Calculated properties

## hydroxylated rutile SnO2(110), with 4.7 terminal OH and 4.7 bridging OH per nm², ordered monolayer of the aminosilane C8H21NSi (O-H* + R-SiMe2(NMe2) → O-SiMe2R* + HNMe2, R = butyl), 2.33 molecules per nm², 1 per cell
BEEF-vdW on rev-vdW-DF2 geometries results
remark: this kind of calculation missed its lab check; sensitive to the slab's thickness; such changes were mostly too negative
change in work function on coating (the step in the vacuum level, with no band bending): -0.17 eV

## fivefold site on the (011̄2) surface of GaF₃, reaction Ga* + F* + CH3SH(g) → Ga(SCH3)* + HF(g) at a top Ga atom (originally bonded to 5 F), 2.01 nm² cell
ωB97M-V//r²SCAN+rVV10 results
remark: not checked against measurements
reaction energy of the ligand's uptake: -0.25 eV

## gaseous TaF4(NiPr2), name: (diisopropylamido)tetrafluorotantalum
G0W0@ωB97X-D3(BJ)//ωB97X-D3(BJ) results
remark: not checked against measurements
binding energy of occupied level 19 (counted from the highest, with levels of like energy grouped): 16.7 eV
binding energy of occupied level 20 (counted from the highest, with levels of like energy grouped): 17.4 eV
binding energy of occupied level 21 (counted from the highest, with levels of like energy grouped): 19.0 eV
binding energy of occupied level 22 (counted from the highest, with levels of like energy grouped): 20.7 eV
binding energy of occupied level 23 (counted from the highest, with levels of like energy grouped): 23.0 eV
binding energy of occupied level 24 (counted from the highest, with levels of like energy grouped): 23.9 eV

## TiN(001)/m-HfO₂(010)/TiN(001) stack, O atom (bonded to 1 Mg at 2.05 Å and 3 Hf at 2.11 to 2.19 Å; bonded to the added Mg; 4.3 Å into the monoclinic HfO2(010) from the electrode's outer plane) at Mg on Hf's site (3.2 Å into the monoclinic HfO2(010) from the electrode's outer plane) in a stack
LAK ΔSCF on r²SCAN geometries results
remark: atoms' shifts narrowly missed their lab check; one small model of the interface; the stack has a lower, rebuilt form; the oxide's binding energies are probably too high
core-level O 1s binding energy (from the Fermi level, calibrated to one measured line): 531.36 eV

## the reaction Al(N(CH3)2)* → Al* + N(CH3)2* on Al-terminated NiAl(100)
rev-vdW-DF2 results
remark: this method puts whole depositions too far uphill
reaction energy (each species adsorbed separately): -0.43 eV

## wurtzite GaN in P63mc, Mn on Ga's site next to O on N's site, in its lowest form at each charge
HSE06 hybrid DFT results
remark: not checked against measurements
relaxation volume (charge +1, Fermi level at the valence band top): 2.0 Å³
relaxation volume (charge +1, Fermi level at the conduction band bottom): 8.1 Å³
slope of the formation energy with tensile biaxial strain in the (001) plane (charge +1, Fermi level at the valence band top): -128 meV/%
slope of the formation energy with tensile strain under uniaxial stress along [100] (charge +1, Fermi level at the valence band top, minimum over orientations): -56 meV/%
slope of the formation energy with tensile strain under uniaxial stress along [100] (charge +1, Fermi level at the valence band top, maximum over orientations): -37 meV/%

## an adatom of In on free-standing monolayer 1T-SnSe2
HSE06 hybrid DFT results
remark: the defect holds the carrier little better than the perfect sheet does; such values missed their lab check
transition level above valence band (+2/+1): -0.53 eV
transition level below conduction band (+2/+1): 2.06 eV
transition level relative to the vacuum level (+2/+1): -7.11 eV

## H-terminated Si(110) (one H per surface Si atom), etch step (*Si)Si(OH)3 + H2O(g) → *SiH + Si(OH)4(g) (H2O breaking the last Si-Si back bond; once the site has reacted with 2 H2O), 1.25 nm² cell
HSE06-D3(BJ)//r²SCAN+rVV10 with a ωB97M-V cluster correction results
remark: r2SCAN+rVV10 missed its lab check on barriers; may include the relief of strain in an etched pit
reverse barrier (from the adsorbed products): 3.58 eV

## gaseous MoO2Cl(OtBu), name: (tert-butoxo)chlorodioxomolybdenum
binary-encounter-Bethe (BEB) theory on G0W0 levels//ωB97X-D3(BJ) results
remark: not checked against measurements
peak total electron-impact ionization cross section: 23.0 Å²
electron energy at the peak of the ionization cross section: 82 eV

## gas-phase insertion pathway from WCl₅ + GeH₂ to W(GeH₂Cl)Cl₄
ωB97X-D3(BJ) results
remark: the bond is only partly broken in the product
Hirshfeld charge on the W in the product: 0.36 e
Hirshfeld charge on the Ge in the product: 0.26 e

## amorphous oxide with a metal composition of In:Ga:Zn = 1:1:4, O atom (of a hydroxyl; neighbours Zn at 2.03 Å (which has 4 O), Zn at 2.04 Å (4 O), Zn at 2.14 Å (4 O); H at 0.985 Å; 0.98 Å from the defect) at interstitial H (charge -1; as a hydroxyl; nearest metals Zn at 2.5 Å, Zn at 2.5 Å, Zn at 2.5 Å, Zn at 2.8 Å and Ga at 3.2 Å)
HSE06 ΔSCF on r²SCAN geometries results
remark: a learned potential made the glass; it may ionize in a larger cell; metals trap two of the electrons, and in HSE06 such forms are almost never as stable as charge +1; without the cell's charged background, about 0.2 eV higher per unit of positive charge
core-level O 1s binding-energy shift (relative to its element's mean in the defect-free film): 1.64 eV

## a-InGaO (In:Ga = 1:5), O atom (neighbours Ga at 1.80 Å (which has 4 O), Ga at 1.82 Å (3 O); 2.64 Å from the defect) at an O vacancy (charge 0; the missing O was bonded to 1 In and 2 Ga; nearest metals Ga at 1.3 Å, Ga at 1.8 Å, In at 2.4 Å, Ga at 3.3 Å and Ga at 3.6 Å), 1 eV broadening, energy scale calibrated to ZnO's measured peak
r²SCAN with a full core hole results
remark: such values missed their lab check; a learned potential made the glass
onset of the O K-edge absorption (where the cross-section reaches 0.25 Mb): 531.46 eV
centroid of the O K-edge absorption (over 528 to 548 eV): 538.93 eV
peak energy of the O K-edge absorption (1st of 5 peaks): 533.0 eV
peak energy of the O K-edge absorption (2nd of 5 peaks): 535.4 eV
peak energy of the O K-edge absorption (3rd of 5 peaks): 538.4 eV
peak energy of the O K-edge absorption (4th of 5 peaks): 540.4 eV

## cubic Al3 Sc1 in Pm3̄m, random distribution of Ru on the Al sublattice, 12.0 per 100 lattice sites, or 16% of the Al sites
DFT (PBEsol) results
shortest distance from Ru to the nearest Ru: 2.88 Å
shortest distance from Ru to the nearest Sc: 2.63 Å
shortest distance from Ru to the nearest Al: 2.58 Å
shortest distance from Sc to the nearest Sc: 3.64 Å
shortest distance from Sc to the nearest Al: 2.72 Å
shortest distance from Al to the nearest Al: 2.66 Å

## amorphous oxide with a metal composition of In:Ga:Zn = 1:4:1, O atom (bonded to 1 In, 1 Ga and 2 Zn; 3.31 Å from the defect) at interstitial H (charge -1; as a hydroxyl; nearest metals Zn at 2.7 Å, In at 2.7 Å, In at 3.1 Å, Zn at 3.2 Å and Ga at 3.3 Å)
r2SCAN meta-GGA results
remark: such values missed their lab check; a learned potential made the glass; metals trap two of the electrons, and in HSE06 such forms are almost never as stable as charge +1
quadrupole coupling C_Q of ¹⁷O: 2.32 MHz
field-gradient asymmetry η: 0.86

## ScCl₂(H₂O)–OSc(OH)₂(H₂O) + H₃O⁺(aq) (Sc–O acid hydrolysis, Sc₂O₃ cluster model), 3 further explicit waters, etchant at 1 mol/L, hydrolysis
ωB97M-V/SMD//B3LYP-D4 results
remark: this method missed its lab check; the change with temperature is unreliable; the metal has fewer neighbors than in many solids, so may react far more easily than its film; the metal may hold too few waters; ωB97M-V's barriers on metals are below measured ones; forms with a further bridge, which can be much lower, were left out
Gibbs energy barrier at 80 °C (largest rise from the reactants or any minimum reached first): 60.8 kJ/mol
log10 of the Eyring rate per bond in s⁻¹ (80 °C, 1 mol/L of etchant): 3.9
Gibbs energy barrier at 160 °C (largest rise from the reactants or any minimum reached first): 63.2 kJ/mol
log10 of the Eyring rate per bond in s⁻¹ (160 °C, 1 mol/L of etchant): 5.3

## Ru substituting for Ni at the (101) twin boundary in MnP-type NiSi, 1.98 solute atoms per nm²
r²SCAN + Landauer transport results
remark: this method missed its lab check on pure metals' clean boundaries; a lower structure may exist; the solute hardly binds there; the solute's site lies off the boundary plane; may not be converged
specific resistance added to the clean boundary's: 0.92 fΩ m²
specific resistance: 2.59 fΩ m²
mean electron reflection probability: 61.9 %
Landauer conductance per area: 0.2384 ×10¹⁵ S/m²